Calculated properties

Q: What does rev-vdW-DF2 on r2SCAN+rVV10 geometries give for one Ar atom in hydrogenated amorphous silicon, with 10% H (modelled as H12Si108) (at one cell's lowest site, centred 2.19 Å from the nearest atom of the undisturbed glass, closest contact Ar to H 2.48 Å) (remark: not checked against measurements; a learned potential made the glass)?
A: The gas insertion energy E_ins (w.r.t. the free gas, negative for binding) is 0.18 eV.

Task: estimate the RPBE on rescaled r2SCAN geometries result for H trapped at a vacancy of Si in NiSi (space group Pnma) (H coordinated by 3 Ni, vacancy formation energy included, H referenced to H₂ gas and removed Si to elemental Si) (remark: not checked against measurements).
Answer: E_sol (no ZPE) 1.53 eV and solution energy including r2SCAN zero-point energy 1.57 eV

Task: estimate the r2SCAN+rVV10 result for one triplet O2 molecule in a-SiCN:H (21 at.% H, Si₄₆N₃₂C₂₆H₂₈) (energetically preferred site in one glass model, centered 2.54 Å from the nearest atom of the unperturbed network, closest approach O–H at 2.47 Å) (remark: not checked against measurements; the glass is a bond-switching model; the search can miss sites where the gas takes an electron or reacts; for the intact gas, which may also react with the glass).
Answer: gas insertion energy E_ins (w.r.t. the free gas, negative for binding) -0.33 eV and zero-point energy correction to the solution energy 0.01 eV

Task: estimate the RPBE on r2SCAN geometries result for the Ag_W defect in W₂C (space group P3̄1m) (remark: not checked against measurements).
Answer: E_sol(Ag), μ_Ag = E_bulk(Ag), μ_W = E_bulk(W) 2.47 eV

Q: What does RPBE on r2SCAN geometries give for the Cu_N defect in Mo₂N (space group I4₁/amd) (remark: not checked against measurements; the host's order may not be its lowest; the perfect host can distort, which makes this less sure; the ideal crystal is unstable in this method)?
A: The heat of solution of copper (references: bulk Cu, N₂) is 3.86 eV.

Task: estimate the r2SCAN+rVV10 result for one H2O molecule in borophosphosilicate glass with three B and two P to 14 Si (modelled as Si28B6P4O75) (at one cell's lowest site, centred 1.93 Å from the nearest atom of the undisturbed glass, closest contact H to O 1.36 Å) (remark: not checked against measurements; the glass is a bond-switching model).
Answer: gas insertion energy E_ins (w.r.t. the free gas, negative for binding) -0.69 eV and zero-point energy correction to the solution energy 0.13 eV

Q: What does HSE06 on r2SCAN geometries give for an extra Mg atom in hydrogenated amorphous silicon carbonitride (SiCN:H) with 39% H (charge +2, Fermi level at mid-gap, mean over cells' lowest sites) (remark: not checked against measurements; the glass is a bond-switching model; the glass settled further in some cells)?
A: The solution energy relative to an isolated Mg atom is -0.23 eV.

Task: estimate the optB86b-vdW on r2SCAN geometries result for the In_Sc defect in Al₃Sc (space group Pm3̄m) (rich limits from the elemental reference phases or the onset of spontaneous vacancy formation, neglecting secondary compound phases) (remark: not checked against measurements).
Answer: dissolution energy of In from bulk In (Al-rich) 1.61 eV and dissolution energy of In from bulk In (Sc-rich) 3.53 eV

Task: estimate the rev-vdW-DF2 on r2SCAN+rVV10 geometries result for one H2O molecule in fluorine-doped silicate glass (SiOF) with 7 at% F (Si₃₆F₈O₆₈ supercell) (energetically preferred site in one glass model, centered 2.63 Å from the nearest atom of the unperturbed network, closest approach H–O at 2.01 Å) (remark: not checked against measurements; the glass is a bond-switching model).
Answer: gas insertion energy E_ins (w.r.t. the free gas, negative for binding) -0.43 eV

Q: What does HSE06 on r2SCAN geometries give for yttrium interstitial in amorphous SiO₂ (q = +1, midgap Fermi level, mean over the most stable site in each supercell) (remark: not checked against measurements; a learned potential made the glass)?
A: The solution energy relative to an isolated Y atom is -5.40 eV.

Q: What does rev-vdW-DF2 on r2SCAN+rVV10 geometries give for one Kr atom in Si₄₄N₆₂H₂₆ model of a-SiN:H with 20% hydrogen content (energetically preferred site in one glass model, centered 2.78 Å from the nearest atom of the unperturbed network, closest approach Kr–H at 2.79 Å) (remark: not checked against measurements; the glass is a bond-switching model)?
A: The gas insertion energy E_ins (w.r.t. the free gas, negative for binding) is -0.40 eV.

Task: estimate the DFT-r2SCAN result for the Hᵢ defect in Au (space group Fm3̄m) (lowest-energy site, H coordinated by 4 Au, relative to gas-phase H₂).
Answer: E_sol (no ZPE) 0.93 eV and E_sol (with ZPE) 0.92 eV

Q: What does HSE06 on r2SCAN geometries give for interstitial Pb in a-SiCN:H with 39 at.% H (q = +2, midgap Fermi level, mean over the most stable site in each supercell) (remark: not checked against measurements; the glass is a bond-switching model; the glass settled further in some cells)?
A: The solution energy relative to an isolated Pb atom is 0.46 eV.

Q: What does DD-PBE0 on r2SCAN geometries give for iron interstitial in amorphous SiO₂ (q = -1, midgap Fermi level, mean over the most stable site in each supercell) (remark: not checked against measurements; a learned potential made the glass)?
A: The solution energy relative to an isolated Fe atom is 2.90 eV.

Q: What does PBE0-D3(BJ) on r2SCAN+rVV10 geometries give for one Cl2 molecule in phosphosilicate glass with one P to eight Si (modelled as Si32P4O74) (at one cell's lowest site, centred 3.14 Å from the nearest atom of the undisturbed glass, closest contact Cl to O 2.94 Å) (remark: not checked against measurements; the glass is a bond-switching model)?
A: The gas insertion energy E_ins (w.r.t. the free gas, negative for binding) is -0.44 eV.

Task: estimate the PBEsol on r2SCAN geometries result for Ni on Ta's site in TaN (space group P-6m2) (remark: not checked against measurements).
Answer: E_sol(Ni), μ_Ni = E_bulk(Ni), μ_Ta = E_bulk(Ta) 3.43 eV